First-principles data

We ran harmonic transition-state theory on r2SCAN+rVV10//rev-vdW-DF2 on SiHCl₃(ads) → SiCl₃(ads) + H(ads) on Si-terminated CoSi₂(111), acac-precovered at 3.4 nm⁻² (1.49 nm² cell, acac: acetylacetonate) (remark: the same calculation in rev-vdW-DF2 missed its lab check on clean surfaces' barriers; the layer has a lower arrangement that the search missed; counts from the reactant's rearranged layer; the barrier may be too low, as DFT didn't follow the whole path; a lower path may have been missed; may be too fast, as any rise to the separated fragments isn't counted) and found that its decadic logarithm of the reactive sticking coefficient at 300 °C in the absence of blocking by the layer is -20.6. When Al(CH₃)₂Cl(a) → Al(CH₃)₂(a) + Cl(a) on Al-terminated Al₃Ti(110) predosed to a coverage of 6.4 I atoms/nm² (simulation cell of 1.4 nm² in the surface plane) is calculated with harmonic transition-state theory on r2SCAN+rVV10//rev-vdW-DF2 (remark: the same calculation in rev-vdW-DF2 missed its lab check on clean surfaces' barriers; the layer has a lower arrangement that the search missed; the saddle has no imaginary mode on a rigid slab; the surface itself rearranges; counts from the reactant's rearranged layer; the top may be too high, as its layer is in a higher form than the reactant's; may be too fast, as any rise to the separated fragments isn't counted), the decadic logarithm of the reactive sticking coefficient at 300 °C in the absence of blocking by the layer is -7.8. When the reaction Ru(cymene)(chd)* → Ru(cyclo[C(C(CH3)2)CHCHC(CH3)CHCH])(chd)* + H* on Ru(0001) precovered with 5.0 O per nm² (1.59 nm² cell, chd: 1,3-cyclohexadiene, cymene: p-cymene) is calculated with harmonic transition-state theory on rev-vdW-DF2 (remark: this method missed its lab check on clean surfaces' barriers; any barrier to entering the layer is left out; may be too fast, as any rise to the separated fragments isn't counted), the decadic logarithm of the reactive sticking coefficient at 300 °C in the absence of blocking by the layer is 0.0. When SiH₂I₂* dissociation to SiHI₂* and H* on the Ni/Si-terminated NiSi(111) surface at a preadsorbed Ni coverage of 7.8 nm⁻² (simulation cell of 1.16 nm² in the surface plane) is calculated with harmonic transition-state theory on r2SCAN+rVV10//rev-vdW-DF2 (remark: the same calculation in rev-vdW-DF2 missed its lab check on clean surfaces' barriers; the path may rise further; only an estimate, as no saddle converged; further bonds break past the saddle), the log10 of the reactive sticking coefficient at 300 °C is 0.0. We ran harmonic transition-state theory on optB88-vdW//rev-vdW-DF2 on the reaction Si3H8* → SiH3SiH2* + SiH3* on Si-terminated C54-TiSi2(111) precovered with 10.3 CH3 per nm² (1.36 nm² cell) (remark: the same calculation in rev-vdW-DF2 missed its lab check on clean surfaces' barriers; the layer has a lower arrangement that the search missed; the surface itself rearranges; may include a further rebuilding of the surface; only an estimate, as no saddle converged) and found that its decadic logarithm of the reactive sticking coefficient at 300 °C in the absence of blocking by the layer is -24.0. When the reaction TiCpCl3* → TiCpCl2* + Cl* on Al-terminated γ-TiAl(110) precovered with 3.7 CH3CH(CH2)CH3 per nm² (simulation cell of 1.37 nm² in the surface plane) is calculated with harmonic transition-state theory on RPBE//rev-vdW-DF2 (remark: the barrier may be too high, as the path starts above the reactants' lowest state; the surface itself rearranges; the layer rearranges into a higher form than its reference, and a lower one may exist; may include a further rebuilding of the surface; may be too fast, as any rise to the separated fragments isn't counted), the decadic logarithm of the reactive sticking coefficient at 300 °C in the absence of blocking by the layer is -24.9. When the reaction MoCp2Cl2* → MoCp2Cl* + Cl* on Mo(110) precovered with 11.4 Si per nm² (1.75 nm² cell) is calculated with harmonic transition-state theory on optB88-vdW//rev-vdW-DF2 (remark: the same calculation in rev-vdW-DF2 missed its lab check on clean surfaces' barriers; may be too fast, as any rise to the separated fragments isn't counted), the log10 of the reactive sticking coefficient at 300 °C is 0.0. We ran harmonic transition-state theory on RPBE//rev-vdW-DF2 on the reaction AlH(CH3)2* → AlH(CH3)* + CH3* on Al-terminated Al3Ta(110) precovered with 8.6 CH3 per nm² (1.4 nm² cell) (remark: the layer has a lower arrangement that the search missed; the surface itself rearranges; the layer rearranges into a higher form than its reference, and a lower one may exist; any barrier to entering the layer is left out; only an estimate, as no saddle converged; may be too fast, as any rise to the separated fragments isn't counted; a reactant or product has no intact minimum) and found that its decadic logarithm of the reactive sticking coefficient at 300 °C in the absence of blocking by the layer is -23.4. We ran harmonic transition-state theory on RPBE//rev-vdW-DF2 on the reaction MoH2Cp2* → MoHCp2* + H* on Si-terminated tetragonal MoSi2(112) precovered with 6.1 Cl per nm² (simulation cell of 1.65 nm² in the surface plane) (remark: the surface itself rearranges; the layer rearranges into a higher form than its reference, and a lower one may exist; the search may have missed a lower arrangement of the layer; may include a further rebuilding of the surface; getting through the layer probably has a higher barrier; may be too fast, as any rise to the separated fragments isn't counted) and found that its decadic logarithm of the reactive sticking coefficient at 300 °C in the absence of blocking by the layer is -24.1. When the reaction Ni(dmap)2* → Ni(CH3N(CH3)CH2C(CH3)O)(dmap)* + H* on Al/Ni-terminated NiAl(110) precovered with 1.2 dmap per nm² (1.64 nm² cell, dmap: 1-dimethylamino-2-propoxide) is calculated with harmonic transition-state theory on r2SCAN+rVV10//rev-vdW-DF2 (remark: the same calculation in rev-vdW-DF2 missed its lab check on clean surfaces' barriers; the layer has a lower arrangement that the search missed; the search may have missed a lower arrangement of the layer; any barrier to entering the layer is left out; may be too fast, as any rise to the separated fragments isn't counted), the decadic logarithm of the reactive sticking coefficient at 300 °C in the absence of blocking by the layer is 0.0. When Al(CH₃)₂Cl* dissociation to Al(CH₃)₂* and Cl* on the Al/Co-terminated CoAl(110) surface at a preadsorbed Al coverage of 14.3 nm⁻² (simulation cell of 0.91 nm² in the surface plane) is calculated with harmonic transition-state theory on RPBE//rev-vdW-DF2 (remark: further bonds break past the saddle), the log10 of the reactive sticking coefficient at 300 °C is 0.0. When the elementary step SiH₂Cl₂* → SiH₂Cl* + Cl* on the F-precovered (5.1 per nm²) Si-terminated PtSi(011) surface, axes b < a < c (simulation cell of 1.58 nm² in the surface plane) is calculated with harmonic transition-state theory on RPBE//rev-vdW-DF2, the decadic logarithm of the reactive sticking coefficient at 300 °C in the absence of blocking by the layer is -28.8. We ran harmonic transition-state theory on r2SCAN+rVV10//rev-vdW-DF2 on the reaction AlH3(N(CH3)3)* → AlH3* + N(CH3)3* on Al-terminated RuAl(100) precovered with 22.3 Ru per nm² (simulation cell of 1.07 nm² in the surface plane) (remark: the same calculation in rev-vdW-DF2 missed its lab check on clean surfaces' barriers; the layer has a lower arrangement that the search missed; the program warned about an electronic state; the layer is metastable; may be too fast, as any rise to the separated fragments isn't counted) and found that its log10 of the reactive sticking coefficient at 300 °C is 0.0. We ran harmonic transition-state theory on optB88-vdW//rev-vdW-DF2 on the formation of CH₃CHOH* and H* from CH₃CH₂OH* on the Ir(111) slab with EtCp preadsorbed at a surface density of 1.9 nm⁻² (simulation cell of 1.61 nm² in the surface plane) (remark: the same calculation in rev-vdW-DF2 missed its lab check on clean surfaces' barriers; any barrier to entering the layer is left out) and found that its decadic logarithm of the reactive sticking coefficient at 300 °C in the absence of blocking by the layer is -2.7. When the reaction Cu(hfac)(cod)* → Cu(cod)* + hfac* on Al-terminated θ-CuAl2(001) precovered with 13.7 H per nm² (1.83 nm² cell, cod: 1,5-cyclooctadiene, hfac: hexafluoroacetylacetonate) is calculated with harmonic transition-state theory on r2SCAN+rVV10//rev-vdW-DF2 (remark: the same calculation in rev-vdW-DF2 missed its lab check on clean surfaces' barriers; the barrier may be too high, as the path starts above the reactants' lowest state; the saddle has no imaginary mode on a rigid slab; the surface itself rearranges; the layer rearranges into a higher form than its reference, and a lower one may exist; may include a further rebuilding of the surface; any barrier to entering the layer is left out; may be too fast, as any rise to the separated fragments isn't counted), the decadic logarithm of the reactive sticking coefficient at 300 °C in the absence of blocking by the layer is 0.0. When the reaction AlH3(N(CH3)3)* → AlH2(N(CH3)3)* + H* on Rh(111) precovered with 1.9 acac per nm² (1.57 nm² cell, acac: acetylacetonate) is calculated with harmonic transition-state theory on r2SCAN+rVV10//rev-vdW-DF2 (remark: the same calculation in rev-vdW-DF2 missed its lab check on clean surfaces' barriers; the slab's lower magnetic state isn't used; may be too fast, as any rise to the separated fragments isn't counted), the decadic logarithm of the reactive sticking coefficient at 300 °C in the absence of blocking by the layer is 0.0. When the surface step Al(C₂H₅)₃(ads) → Al(C₂H₅)₂(ads) + C₂H₅(ads) on Al/Ir-terminated IrAl(110) with a preadsorbed Cl coverage of 6.8 nm⁻² (simulation cell of 1.02 nm² in the surface plane) is calculated with harmonic transition-state theory on RPBE//rev-vdW-DF2 (remark: any barrier to entering the layer is left out; the saddle is mainly another motion than the bond's breaking; may be too fast, as any rise to the separated fragments isn't counted), the decadic logarithm of the reactive sticking coefficient at 300 °C in the absence of blocking by the layer is -12.7. When the reaction SiH3Cl* → SiH2Cl* + H* on Si-terminated MnP-type RhSi(011) (axes b < a < c) precovered with 4.4 PF3 per nm² (1.58 nm² cell) is calculated with harmonic transition-state theory on optB88-vdW//rev-vdW-DF2 (remark: the same calculation in rev-vdW-DF2 missed its lab check on clean surfaces' barriers; any barrier to entering the layer is left out), the decadic logarithm of the reactive sticking coefficient at 300 °C in the absence of blocking by the layer is -3.2. We ran harmonic transition-state theory on r2SCAN+rVV10//rev-vdW-DF2 on the SiH₃N(CH₃)₂* → SiH₂N(CH₃)₂* + H* step on a CoSi(100) slab with Co/Si termination and 3.2 Me-amd per nm² already adsorbed (1.56 nm² cell, Me-amd: N,N'-dimethylacetamidinate) (remark: the same calculation in rev-vdW-DF2 missed its lab check on clean surfaces' barriers; the layer has a lower arrangement that the search missed; any barrier to entering the layer is left out; the slab's lower magnetic state isn't used; may be too fast, as any rise to the separated fragments isn't counted) and found that its decadic logarithm of the reactive sticking coefficient at 300 °C in the absence of blocking by the layer is -0.6. When the reaction IrF6* → IrF5* + F* on Si-terminated IrSi(011) (axes b < a < c) precovered with 7.6 CH3 per nm² (1.57 nm² cell) is calculated with harmonic transition-state theory on optB88-vdW//rev-vdW-DF2 (remark: the same calculation in rev-vdW-DF2 missed its lab check on clean surfaces' barriers; the layer rearranges into a higher form than its reference, and a lower one may exist; any barrier to entering the layer is left out; may be too fast, as any rise to the separated fragments isn't counted), the decadic logarithm of the reactive sticking coefficient at 300 °C in the absence of blocking by the layer is 0.0. When SiH₄(a) → SiH₃(a) + H(a) on Si-terminated TaSi₂(10-12) predosed to a coverage of 9.2 Cl atoms/nm² (simulation cell of 1.53 nm² in the surface plane) is calculated with harmonic transition-state theory on RPBE//rev-vdW-DF2 (remark: the layer has a lower arrangement that the search missed; the surface itself rearranges; the layer rearranges into a higher form than its reference, and a lower one may exist; may include a further rebuilding of the surface; the layer is metastable), the decadic logarithm of the reactive sticking coefficient at 300 °C in the absence of blocking by the layer is -20.2. When Si₂Cl₆* splitting into 2 SiCl₃* on Si-terminated Mo₃Si(110) precovered with 8.9 Si per nm² (simulation cell of 1.35 nm² in the surface plane) is calculated with harmonic transition-state theory on RPBE//rev-vdW-DF2 (remark: the path may rise further; only an estimate, as no saddle converged; may be too fast, as any rise to the separated fragments isn't counted), the log10 of the reactive sticking coefficient at 300 °C is -17.9. When the step SiH₄* → SiH₃* + H* on Cl-precovered CsCl-type RuSi(110) (Ru/Si termination, 8.2 Cl nm⁻²) (simulation cell of 0.97 nm² in the surface plane) is calculated with harmonic transition-state theory on r2SCAN+rVV10//rev-vdW-DF2 (remark: the same calculation in rev-vdW-DF2 missed its lab check on clean surfaces' barriers; the layer has a lower arrangement that the search missed; the surface itself rearranges; the layer rearranges into a higher form than its reference, and a lower one may exist; the search may have missed a lower arrangement of the layer; any barrier to entering the layer is left out), the decadic logarithm of the reactive sticking coefficient at 300 °C in the absence of blocking by the layer is -1.6. We ran harmonic transition-state theory on RPBE//rev-vdW-DF2 on the reaction Si₂H₆* → 2 SiH₃* on Si-terminated NbSi₂(10-12) precovered with 5.2 I per nm² (simulation cell of 1.53 nm² in the surface plane) (remark: the layer rearranges into a higher form than its reference, and a lower one may exist; any barrier to entering the layer is left out; no saddle, and the path may rise further) and found that its decadic logarithm of the reactive sticking coefficient at 300 °C in the absence of blocking by the layer is -25.8.